Computed values

According to r2SCAN, W (Im-3m) (in tension along [100], other stresses relaxed) has a [010] lateral strain at a longitudinal tensile strain of 1% of -0.3 %, a [010] lateral strain at a longitudinal tensile strain of 2.5% of -0.7 %, a [010] lateral strain at a longitudinal tensile strain of 5% of -1.3 %, a [010] lateral strain at a longitudinal tensile strain of 7.5% of -2.0 %, a [010] lateral strain at a longitudinal tensile strain of 10% of -2.7 % and a [010] lateral strain at a longitudinal tensile strain of 12.5% of -3.6 %.

At the optB88-vdW//PBE0-D3(BJ) level, the gas-phase reaction HfBr4 → HfBr3 + Br (remark: not checked against measurements) shows a ΔH_rxn at 298 K of 432.8 kJ/mol.

According to r2SCAN, N on Ga's site in wurtzite GaN (P63mc) (charge +2) (remark: such values missed their lab check, which had only other elements) has an initial-state contribution to the Ga 2p XPS binding-energy shift from the pristine crystal, averaged over 2 atoms 2.8 Å from the defect centre of 1.17 eV, an initial-state contribution to the Ga 2p XPS binding-energy shift from the pristine crystal, averaged over 2 atoms 2.9 Å from the defect centre of 1.22 eV, an initial-state Ga 2p core-level binding energy shift relative to the pristine crystal, averaged over 2 atoms at 3.2 Å from the defect center (lower value of 2 inequivalent site types at that distance) of 1.06 eV, an initial-state Ga 2p core-level binding energy shift relative to the pristine crystal, averaged over 2 atoms at 3.2 Å from the defect center (higher value of 2 inequivalent site types at that distance) of 1.21 eV and a Ga 2p XPS binding energy shift from the pristine host (initial-state approximation, one atom 3.7 Å away from the defect center) of 1.52 eV.

According to ωB97M-V/SMD//B3LYP-D4 with no outer waters, the uncharged aqueous species [CrOF4(H2O)] (distorted octahedral, singlet) has a HOMO level of -12.341 eV, a LUMO level (possibly a diffuse orbital) of -4.160 eV, a gas-to-solution transfer energy (continuum solvent model) of -33.9 kJ/mol and a molecular dipole moment of 2.55 D.

According to RPBE//rev-vdW-DF2, breakdown of AlH2(CH2CHCH2) already adsorbed on Al/Ir-terminated IrAl(110) into AlH2* and CH2CHCH2* (remark: the barrier may be far too high, as the path may not begin at the reactant's lowest pose; an earlier saddle may be higher) has a TS energy vs. gas-phase reactant of -1.18 eV.

According to PBEsol on HSE06 geometries, the (H_i + Sn_Hf) complex in m-HfO2 (charge 0, spin 1/2, about C1 symmetry, nucleus: O with 3 Hf at 2.12 to 2.22 Å and 1 Sn at 2.34 Å, 2.34 Å from the atom with the most spin) (remark: this charge is never the stable one) has an isotropic hyperfine interaction with the oxygen-17 nucleus of -39.6 MHz, an anisotropic ¹⁷O hyperfine coupling constant b (A∥ = a + 2b) of -7.25 MHz, an eQV_zz/h at the ¹⁷O nucleus of -0.94 MHz and an atomic spin population (Voronoi partitioning) of 0.061 electrons.

At the harmonic transition-state theory on rev-vdW-DF2 level, the reaction WBr5* + Si* → WBr4* + SiBr* on Si-terminated tetragonal WSi2(112) (remark: this method missed its lab check on barriers; further bonds break past the saddle) shows a log₁₀(k1/s⁻¹), forward step, per site with θ = 1 for each adsorbed reactant, T = 200 °C of 3.5, a log₁₀(k1/s⁻¹), forward step, per site with θ = 1 for each adsorbed reactant, T = 300 °C of 5.1 and a log₁₀(k1/s⁻¹), forward step, per site with θ = 1 for each adsorbed reactant, T = 400 °C of 6.2.

According to HSE06 ΔSCF on r2SCAN+rVV10 geometries, a C atom (bonded to 3 H and C; one of 2 alike) of intact adsorbed AlMe2(OiPr) on a-Si3N4 with 4.3 NH2/nm² and 4.3 NH/nm² (coverage 0.86 per nm²) (remark: not checked against measurements; one small patch, and a learned potential made the glass; the surface is metastable, as it has a lower form) has a carbon 1s core-electron binding energy shift (ΔCEBE) relative to C bonded to 3 H and one C in gaseous (CH3)2AlOCH(CH3)2 of -1.85 eV.

At the CCSD(T)//PBE0-D3(BJ) level, the gas-phase reaction TiCl3(NHEt) → TiCl3(NH2) + C2H4 (remark: not checked against measurements) shows a heat of reaction at 298 K (ΔH, negative if exothermic) of 84.4 kJ/mol.

According to rev-vdW-DF2, the reaction Ir(acac)(CO)* → Ir(CO)* + acac* on Ir(211) (acac: acetylacetonate) (remark: the barrier may be too low, as DFT didn't follow the whole path) has a stretched Ir-O bond length in the TS geometry (bond breaking) of 3.61 Å, a magnitude of the imaginary vibrational wavenumber at the saddle point, slab kept rigid of 55 cm⁻¹, a net adsorbate charge at the transition state from Bader analysis of -0.30 e and a zero-point energy contribution to the forward activation barrier of -0.02 eV.

According to r2SCAN+rVV10, the reaction SiH3Me → SiH2Me* + H* (opening one of the surface's Si-Si bonds; SiH3Me = methylsilane) on Si(110), with one H on each top Si atom (1.25 nm² cell) has a Si-Si separation at the saddle point (bond formed in the reaction) of 2.45 Å, a H–Si separation at the saddle point for the bond that forms of 1.80 Å, a dTS(Si–H) of the bond cleaved in the reaction of 1.96 Å, an interatomic Si–Si distance at the TS for a bond that breaks of 2.50 Å and a lower limit of the transition-state imaginary frequency of 624 cm⁻¹.

According to ωB97M-V//r2SCAN+rVV10, the reaction N-H* + SiCl4 → N-SiCl3* + HCl on amorphous Si2N2O with 1.7 NH2, 3.4 OH and 3.4 NH per nm² (1.18 nm² cell) (remark: not checked against measurements; its edge-sharing tetrahedra may be unusually reactive; one patch of a glass that a learned potential made; the adsorbed by-product has given its proton to another atom; the slab has a lower form) has a ΔEr for forming the adsorbed products from the non-interacting reactants of -0.89 eV and an energy of desorption of the volatile product of 0.69 eV.

According to r2SCAN, an O atom (bonded to 1 In, 1 Ga and 1 Zn; 3.25 Å from the defect) at an O vacancy (charge 0; the missing O was bonded to 1 Ga and 2 Zn; nearest metals Zn at 1.7 Å, Ga at 1.9 Å, Zn at 2.5 Å, Zn at 3.3 Å and Ga at 3.8 Å) in amorphous InGaZnO4 of low density (5.53 g/cm³) (remark: such values missed their lab check; a learned potential made the glass; it may ionize in a larger cell) has a C_Q (e²qQ/h) of ¹⁷O of 3.90 MHz and an asymmetry ηQ of the quadrupole coupling tensor of 0.58.

At the HSE06 on r2SCAN+rVV10 geometries level, rock salt GaN with In on 8.33% of the cation sites (stress-free, one quasi-random Ga44In4N48 cell) (remark: not checked against measurements) shows a valence band offset relative to the wurtzite phase (anion-aligned) of 0.08 eV and a CBM offset from the wurtzite phase with alignment at the anions of -0.98 eV.

At the r2SCAN level, O_i in a-Ga-Zn-O (Ga:Zn = 5:1) (at a site where it rests at charge 0 as a peroxide ion, with O bonded to Ga at 1.84 Å, and O bonded to Ga at 1.87 Å, Ga at 1.93 Å, Fermi level at the conduction band minimum, against ½O2) (remark: a learned potential made the glass; not checked against measurements, and a related check on crystals missed; one site in one model) shows a defect formation energy E^f[X^q] for q = 0 of 1.20 eV and a defect formation energy E^f[X^q] for q = -2 of -1.65 eV.

According to ωB97M-V//ωB97X-D3(BJ), the homogeneous gas-phase protolytic reaction between Rh(CH2CHCH2)(CO)2 and CH3OH producing Rh(CH3O)(CO)2 and CH3CHCH2 (remark: this method missed its lab check on activation energies; the saddle lies below the separated products) has a ΔH‡(298 K) relative to separated reactants on the singlet surface of 61.3 kJ/mol.

According to transition-state theory on r2SCAN+rVV10, the reaction O-[C3H9Si]* + Zr(NMe2)4 → O-Zr(NMe2)3* + [C3H9Si]NMe2 (Zr(NMe2)4 = tetrakis(dimethylamido)zirconium) at a full inhibitor layer of (dimethylamino)trimethylsilane (bound by SiMe3(NMe2) + H* → SiC3H9* + C2H7N; 2.8 per nm²) on a-SiO2 with an OH site density of 4.1 sites/nm² (1.45 nm² cell, gas at 10 Pa) (remark: not checked against measurements; one patch of a glass that a learned potential made; the slab has a lower form; with estimated vibrations) has a log10 of the prefactor of the reaction from the adsorbed state in s⁻¹ at 250 °C of 8.7 and a log10(k/s⁻¹) from the adsorbed state at 250 °C of -12.6.

According to DD-r2SCAN, the (V_O + Al_Sn) complex in tetragonal rutile SnO2 (in its lowest form at each charge) (remark: not checked against measurements) has a lowest principal value of the force dipole tensor at defect charge q = +1, Fermi level at the top of the valence band (positive when it dilates the crystal) of -21.2 eV, an intermediate principal value of the force dipole tensor (elastic dipole, positive for dilation of the crystal) in the +1 charge state, EF at the valence band top of -9.2 eV and a maximum principal elastic dipole, charge +1, EF − E_VBM = 0 (positive for expansion) of 3.6 eV.

At the transition-state theory on r2SCAN+rVV10 level, the reaction B-O + H2 → B-H + H-O of one molecule with one B-O bond in borophosphosilicate glass with three B and two P to 14 Si (modelled as Si28B6P4O75) (at one 1.35 Å bond picked for a low transition state, with the attacked B bonded to 3 O, and the leaving O to 1 B and 1 Si at an angle of 134° to the bond) (remark: not checked against measurements; the glass is a bond-switching model; the highest of 2 saddles; the attacked bond doesn't fully break; no tunnelling or back reaction) shows a log₁₀ A (pre-exponential factor A in s⁻¹, with zero-point correction, 25 °C) of 12.8, a base-10 logarithm of the unimolecular rate constant in s⁻¹ for reaction of the pre-reactive complex at 400 °C of 7.0, a base-10 logarithm of the per-bond reaction rate in s⁻¹ under equilibrium with the gas phase (p = 1 bar, T = 400 °C) of -0.6, a log₁₀ A (pre-exponential factor A in s⁻¹, with zero-point correction, 400 °C) of 12.4, a base-10 logarithm of the unimolecular rate constant in s⁻¹ for reaction of the pre-reactive complex at 900 °C of 9.1 and a base-10 logarithm of the per-bond reaction rate in s⁻¹ under equilibrium with the gas phase (p = 1 bar, T = 900 °C) of 2.3.

According to PBEsol, Al–Ga co-doped polar o-phase ZrO2 (Pca2_1) with Al on 6.25% and Ga on 6.25% of cation sites, compensated by vacancies on 3.12% of O sites (stress-free, one quasi-random Zr28Al2Ga2O62 cell) (remark: not checked against measurements; the polar phase is strongly distorted) has a cell length a of 5.247 Å, a lattice parameter b of 5.028 Å and a cell length c of 5.059 Å.

According to PBEsol on r2SCAN geometries, an Sr atom dissolved interstitially in amorphous Si3N4 (charge 0, mean over cells) (remark: not checked against measurements; a learned potential made the glass; the guest binds to a flaw of the glass in some cells; a lower path may be missing) has a migration barrier over 10 Å from the lowest-energy site of 6.03 eV.

According to harmonic transition-state theory on rev-vdW-DF2, the elementary step CH3N(C)CH2C(CH2)O* + * → CH3N(C)CH2C(CH)O* + H* on Ni(111) (remark: this method missed its lab check on barriers) has a 200 °C forward rate constant, log10(k/s⁻¹) of 7.8, a 300 °C forward rate constant, log10(k/s⁻¹) of 8.7, a 400 °C forward rate constant, log10(k/s⁻¹) of 9.4 and a base-10 logarithm of the per-site reverse rate constant in s⁻¹ at 300 °C and unit coverages of 8.3.

According to r2SCAN ΔSCF, interstitial H in wurtzite BeO (P63mc) (charge -1, atom: O with 4 Be at 1.58 to 1.68 Å, 2.0 Å from the defect) (remark: such values missed their lab check) has an EB(O 1s) − EB(O 1s, perfect crystal) of -1.14 eV, an O 1s initial-state CLS vs. defect-free bulk of -1.08 eV and a core-hole screening component of the oxygen 1s XPS chemical shift vs. the defect-free crystal of -0.06 eV.

According to optB88-vdW//rev-vdW-DF2, the reaction AlCl* + H* → Al* + HCl* on Al-terminated θ-CuAl2(001) (remark: the same calculation in rev-vdW-DF2 missed its lab check; only an estimate, as no saddle converged; the top lies below the separated reactants or products) has an Ea relative to separately adsorbed reactants of 1.31 eV.